Calculated properties

At the r2SCAN on r2SCAN+rVV10 geometries level, an unsupported 10-cation-layer ZrO2 (111) slab cleaved from the monoclinic P21/c phase (bare surfaces) (remark: not checked against measurements) shows an E_surf (mean of both faces) of 1.34 J/m², an energy with respect to the bulk monoclinic (P21/c) phase of 206.3 meV per cation and an absolute vacuum-level difference between the two surfaces of 0.00 eV.

According to r2SCAN+rVV10//rev-vdW-DF2, the (211) surface of MoSi2 (I4/mmm) (outer planes as cut: Mo/Si/Si/Mo at depths of 0.0/0.5/0.9/1.4 Å, axes: 3.2 × 3.2 × 7.9 Å) (remark: not checked against measurements) has an E_surf (at mid-range chemical potentials) of 3.35 J/m².

According to PBEsol, the (201) surface of RuAl (Pm-3m) (unreconstructed, vicinal to Al-ended (100), lowest-energy edge termination in PBEsol at midway chemical potentials, whose least coordinated atom is Al with 6 neighbours, with 0.5 more Al atoms per period than the crystal and its terraces would have) (remark: not checked against measurements) has an E_surf (chemical potentials midway between the pure elements' limits) of 2.02 J/m².

At the r2SCAN+rVV10 level, an unsupported 6-cation-layer HfO2 (100) slab cleaved from the monoclinic P21/c phase (clean surface, 2×1 supercell) (remark: not checked against measurements) shows an E_surf (mean of both faces) of 2.20 J/m², an energy with respect to the bulk monoclinic (P21/c) phase of 623.0 meV per cation and an absolute vacuum-level difference between the two surfaces of 0.00 eV.

At the PBEsol level, the (112) surface of Al3Sc (L12 structure, unreconstructed, vicinal to (111), lowest-energy edge termination in PBEsol at midway chemical potentials, whose least coordinated atom is Sc with 7 neighbours, with 0.33 more Sc atoms per period than the crystal and its terraces would have) (remark: not checked against measurements) shows an E_surf (chemical potentials midway between the pure elements' limits) of 1.55 J/m².

According to r2SCAN on r2SCAN+rVV10 geometries, a free-standing (100) film of 6 cation layers cut from polar orthorhombic (Pca21) Hf0.5Zr0.5O2 (polar axis c, Hf and Zr in alternate planes, bare) (remark: not checked against measurements) has an E_surf (mean of both faces) of 1.60 J/m², an energy with respect to the bulk monoclinic (P21/c) phase of 479.6 meV per cation, a bulk energy difference ΔE, parent phase minus monoclinic (P21/c) phase of 54.6 meV per cation and a vacuum level on the side the polarization points toward minus that on the opposite side of -0.20 eV.

According to RPBE on rescaled PBEsol geometries, the crystal surface cut parallel to the (3 3 -2) plane of WSi2 (C11b structure, unreconstructed, vicinal to (110), second lowest-energy edge termination in PBEsol at midway chemical potentials, whose least coordinated atom is Si with 5 neighbours, stoichiometric) (remark: not checked against measurements) has an E_surf of 2.21 J/m².

According to rev-vdW-DF2, the (211) surface of Mo3Si (Pm-3n) (outer planes as cut: Mo2Si2/Mo2/Mo2/Mo2Si2 at depths of 0.0/0.5/1.5/2.0 Å) (remark: not checked against measurements) has an E_surf (at mid-range chemical potentials) of 3.12 J/m², an E_surf (Si-poor limit) of 3.17 J/m² and an E_surf (Si-rich limit) of 3.08 J/m².

According to r2SCAN+rVV10, a free-standing (001) film of 10 cation layers cut from anatase (I41/amd) TiO2 (bare) (remark: not checked against measurements) has an E_surf (mean of both faces) of 1.36 J/m² and an absolute vacuum-level difference between the two surfaces of 0.01 eV.

At the optB88-vdW//rev-vdW-DF2 level, the (10-11) surface of NbSi2 (P6_422) (outer planes as cut: Si/Si/Si/Si at depths of 0.0/0.6/0.7/1.3 Å) (remark: not checked against measurements) shows an E_surf (at mid-range chemical potentials) of 2.08 J/m².

According to LDA on r2SCAN+rVV10 geometries, a free-standing (11-20) film of 10 cation layers cut from wurtzite (P63mc) ZnO (with 1 × (3 O replaced by 2 N) on each face per 29 Å² cell) (remark: not checked against measurements) has an E_surf (mean of both faces, relative to the crystal and free NH3 and H2O at 0 K) of 3.62 J/m², an energy relative to the bulk wurtzite (P63mc) phase and free NH3 and H2O at 0 K of 657.9 meV per cation, an E_sub per 2 N replacing 3 O (bare film reference, NH3 source, H2O by-product, negative if favorable) of 4.366 eV and an absolute vacuum-level difference between the two surfaces of 0.01 eV.

At the one-shot HSE06 on r2SCAN+rVV10 orbitals and geometries level, an isolated slab of 6 cation layers cleaved from bulk rutile SnO2 (P42/mnm) along the (100) plane (2×1 cell, with 1 × (O replaced by 2 F) on each face per 30 Å² cell) (remark: not checked against measurements) shows an E_surf (mean of both faces, relative to the crystal and free HF and H2O at 0 K) of 0.65 J/m², an energy relative to the bulk rutile (P42/mnm) phase and free HF and H2O at 0 K of 206.3 meV per cation, a total-energy change per oxygen atom of the bare film replaced by 2 F, with uptake of HF and release of H2O (exothermic if negative) of -1.311 eV and an ionisation energy change ΔIE from the bare film (bulk band-edge reference, two-face average) of 0.74 eV.

According to r2SCAN+rVV10//rev-vdW-DF2, the (201) surface of CoSi (P2_13) (outer planes as cut: Si/Si/Co/Co at depths of 0.0/0.3/0.4/0.6 Å) (remark: not checked against measurements) has an E_surf of 2.88 J/m².

At the one-shot HSE06 on r2SCAN+rVV10 orbitals and geometries level, a free-standing (100) film of 8 cation layers cut from rock salt (Fm-3m) MgO (2×2 cell, with 1 × (O added as a peroxide) on each face per 35 Å² cell) (remark: not checked against measurements) shows an E_surf (mean of both faces, relative to the crystal and free O2 at 0 K) of 1.39 J/m², an energy relative to the bulk rock salt (Fm-3m) phase and free O2 at 0 K of 190.3 meV per cation, an adsorption energy per O atom as peroxide, relative to the bare film and O2 (negative if favorable) of 0.900 eV and an ionisation energy change ΔIE from the bare film (bulk band-edge reference, two-face average) of 1.01 eV.

According to PBEsol on r2SCAN+rVV10 geometries, a freestanding (11-20)-oriented film of wurtzite GaN (P63mc, 3 cation layers thick) (bare surfaces) (remark: not checked against measurements) has an E_surf (mean of both faces) of 1.96 J/m², an energy relative to bulk wurtzite (P63mc) of 1163.8 meV per cation and an absolute vacuum-level difference between the two surfaces of 0.00 eV.

According to r2SCAN+rVV10, an isolated slab of 4 cation layers cleaved from bulk rutile GeO2 (P42/mnm) along the (110) plane (2×1 cell, with 2 × (O replaced by 2 F) on each face per 36 Å² cell) (remark: not checked against measurements) has an E_surf (mean of both faces, relative to the crystal and free HF and H2O at 0 K) of 0.15 J/m², an energy relative to the bulk rutile (P42/mnm) phase and free HF and H2O at 0 K of 42.2 meV per cation, a total-energy change per oxygen atom of the bare film replaced by 2 F, with uptake of HF and release of H2O (exothermic if negative) of -1.421 eV, an absolute vacuum-level difference between the two surfaces of 0.00 eV and an ionisation energy change ΔIE from the bare film (bulk band-edge reference, two-face average) of 1.13 eV.

In the lab, Mo (Im-3m) shows a mean surface energy of 1.96 J/m² (at melting point). At the LDA on rescaled PBEsol geometries level, the (312) surface of Mo (Im-3m) (non-reconstructed, misoriented from the (211) plane) (remark: not checked against measurements) shows an E_surf of 3.48 J/m².

At the LDA on rescaled PBEsol geometries level, the (13 11 -1) surface of Cu (Fm-3m) (unreconstructed, vicinal to (110)) (remark: not checked against measurements) shows an E_surf of 2.12 J/m².

At the r2SCAN+rVV10//rev-vdW-DF2 level, the (101) surface of TiSi (Pnma) (outer planes as cut: TiSi/Si/Si/Si at depths of 0.0/0.4/1.2/1.5 Å, axes: 6.5 × 3.6 × 5.0 Å) (remark: not checked against measurements) shows an E_surf (at mid-range chemical potentials) of 2.07 J/m².